Q: What does PBEsol + Boltzmann transport with a constant mean free path give for 1T-Nb₂CS₂ (at the r2SCAN equilibrium geometry) (remark: the same calculation in r2SCAN missed its lab check; without dispersion, so weakly bound layers or chains may lie too far apart; so anisotropic that a polycrystal's value can lie far from the mean; numerically unsure, as it hardly conducts in one direction)?
A: The ordinary RH at 295 K (H ∥ a, low-field limit, negative if electron-like) is -3.51 ×10⁻¹⁰ m³/C, the RH (ordinary, B → 0, B ∥ c, T = 295 K, negative if electron-like) is -7.00 ×10⁻¹⁰ m³/C and the ordinary ⟨RH⟩ (295 K, B → 0, orientation average) is -4.67 ×10⁻¹⁰ m³/C.

Task: estimate the r2SCAN + Boltzmann transport with a constant relaxation time result for Lu3NiGa5 (P-62m) (r2SCAN structure) (remark: this method missed its lab check on Hall coefficients for a constant mean free path; the mean Hall coefficient's sign depends on the scattering that is assumed).
Answer: ordinary RH at 295 K (H ∥ a, low-field limit, negative if electron-like) 5.87 ×10⁻¹⁰ m³/C, RH (ordinary, B → 0, B ∥ c, T = 295 K, negative if electron-like) -1.84 ×10⁻¹⁰ m³/C and ordinary ⟨RH⟩ (295 K, B → 0, orientation average) 3.30 ×10⁻¹⁰ m³/C

Q: What does LAK + Boltzmann transport with a constant mean free path give for tetragonal intermetallic PtPb₃Bi (P4₂/mnm) (at the r2SCAN equilibrium geometry) (remark: the same calculation in r2SCAN missed its lab check; without dispersion, so weakly bound layers or chains may lie too far apart; the mean Hall coefficient's sign depends on the scattering that is assumed)?
A: The ordinary RH at 295 K (H ∥ a, low-field limit, negative if electron-like) is 0.450 ×10⁻¹⁰ m³/C, the RH (ordinary, B → 0, B ∥ c, T = 295 K, negative if electron-like) is -1.14 ×10⁻¹⁰ m³/C and the ordinary ⟨RH⟩ (295 K, B → 0, orientation average) is -0.080 ×10⁻¹⁰ m³/C.

Q: What does r2SCAN + Boltzmann transport with a constant relaxation time give for Au3Zn (Cmce) (r2SCAN structure, axes c < b < a) (remark: this method missed its lab check on Hall coefficients for a constant mean free path)?
A: The ordinary RH at 295 K (H ∥ a, low-field limit, negative if electron-like) is 0.788 ×10⁻¹⁰ m³/C, the ordinary RH at 295 K (H ∥ b, low-field limit, negative if electron-like) is 5.01 ×10⁻¹⁰ m³/C, the RH (ordinary, B → 0, B ∥ c, T = 295 K, negative if electron-like) is 3.26 ×10⁻¹⁰ m³/C and the ordinary ⟨RH⟩ (295 K, B → 0, orientation average) is 3.02 ×10⁻¹⁰ m³/C.

Task: estimate the r2SCAN + spin-orbit coupling + Boltzmann transport with a constant mean free path result for orthorhombic silver antimonide Ag₃Sb (Pmmn) (geometry optimized at the r²SCAN level, axis convention a < c < b) (remark: the same calculation in r2SCAN missed its lab check; a component's sign depends on the scattering that is assumed).
Answer: ordinary RH at 295 K (H ∥ a, low-field limit, negative if electron-like) -27.0 ×10⁻¹⁰ m³/C, ordinary RH at 295 K (H ∥ b, low-field limit, negative if electron-like) 1.43 ×10⁻¹⁰ m³/C, RH (ordinary, B → 0, B ∥ c, T = 295 K, negative if electron-like) -8.99 ×10⁻¹⁰ m³/C and ordinary ⟨RH⟩ (295 K, B → 0, orientation average) -11.5 ×10⁻¹⁰ m³/C

Task: estimate the LAK + Boltzmann transport with a constant mean free path result for TaSe3 (P21/m) (r2SCAN structure, axes b < a < c) (remark: the same calculation in r2SCAN missed its lab check; without dispersion, so weakly bound layers or chains may lie too far apart; its Fermi surface is small, so slight doping could change this greatly; the mean Hall coefficient's sign depends on the scattering that is assumed; so anisotropic that a polycrystal's value can lie far from the mean).
Answer: ordinary ⟨RH⟩ (295 K, B → 0, orientation average) 79.4 ×10⁻¹⁰ m³/C

Q: What does LAK + Boltzmann transport with a constant relaxation time give for tetragonal lanthanum ruthenium aluminum boride LaRu₂Al₂B (P4/mmm) (at the r2SCAN equilibrium geometry) (remark: the same calculation in r2SCAN missed its lab check on Hall coefficients for a constant mean free path)?
A: The ordinary RH at 295 K (H ∥ a, low-field limit, negative if electron-like) is 8.11 ×10⁻¹⁰ m³/C, the RH (ordinary, B → 0, B ∥ c, T = 295 K, negative if electron-like) is 2.24 ×10⁻¹⁰ m³/C and the ordinary ⟨RH⟩ (295 K, B → 0, orientation average) is 6.16 ×10⁻¹⁰ m³/C.

Q: What does LAK + Boltzmann transport with a constant relaxation time give for tetragonal lanthanum osmium boride LaOs₄B₄ (P4₂/n) (at the r2SCAN equilibrium geometry) (remark: the same calculation in r2SCAN missed its lab check on Hall coefficients for a constant mean free path)?
A: The ordinary RH at 295 K (H ∥ a, low-field limit, negative if electron-like) is 4.78 ×10⁻¹⁰ m³/C, the RH (ordinary, B → 0, B ∥ c, T = 295 K, negative if electron-like) is 3.21 ×10⁻¹⁰ m³/C and the ordinary ⟨RH⟩ (295 K, B → 0, orientation average) is 4.26 ×10⁻¹⁰ m³/C.

Task: estimate the r2SCAN + spin-orbit coupling + Boltzmann transport with a constant mean free path result for NaCl-type lanthanum monotelluride (at the r2SCAN equilibrium geometry) (remark: the same calculation in r2SCAN missed its lab check; without dispersion, so weakly bound layers or chains may lie too far apart).
Answer: low-field ordinary Hall constant at 295 K (positive if hole-like) -3.13 ×10⁻¹⁰ m³/C

Task: estimate the LAK + Boltzmann transport with a constant mean free path result for Zr2Ga3 (Fdd2) (r2SCAN structure, axes c < a < b) (remark: the same calculation in r2SCAN missed its lab check).
Answer: ordinary RH at 295 K (H ∥ a, low-field limit, negative if electron-like) 3.27 ×10⁻¹⁰ m³/C, ordinary RH at 295 K (H ∥ b, low-field limit, negative if electron-like) 1.29 ×10⁻¹⁰ m³/C, RH (ordinary, B → 0, B ∥ c, T = 295 K, negative if electron-like) 9.06 ×10⁻¹⁰ m³/C and ordinary ⟨RH⟩ (295 K, B → 0, orientation average) 4.54 ×10⁻¹⁰ m³/C

Q: What does r2SCAN + spin-orbit coupling + Boltzmann transport with a constant mean free path give for TiP-type hafnium monophosphide (at the r2SCAN equilibrium geometry) (remark: the same calculation in r2SCAN missed its lab check)?
A: The ordinary RH at 295 K (H ∥ a, low-field limit, negative if electron-like) is -17.5 ×10⁻¹⁰ m³/C, the RH (ordinary, B → 0, B ∥ c, T = 295 K, negative if electron-like) is -7.16 ×10⁻¹⁰ m³/C and the ordinary ⟨RH⟩ (295 K, B → 0, orientation average) is -14.0 ×10⁻¹⁰ m³/C.

Task: estimate the PBEsol + Boltzmann transport with a constant relaxation time result for trigonal zirconium copper phosphide ZrCu₂P₂ (P3̄m1) (at the r2SCAN equilibrium geometry) (remark: the same calculation in r2SCAN missed its lab check on Hall coefficients for a constant mean free path; the mean Hall coefficient's sign depends on the scattering that is assumed).
Answer: ordinary RH at 295 K (H ∥ a, low-field limit, negative if electron-like) -4.87 ×10⁻¹⁰ m³/C, RH (ordinary, B → 0, B ∥ c, T = 295 K, negative if electron-like) 18.3 ×10⁻¹⁰ m³/C and ordinary ⟨RH⟩ (295 K, B → 0, orientation average) 2.85 ×10⁻¹⁰ m³/C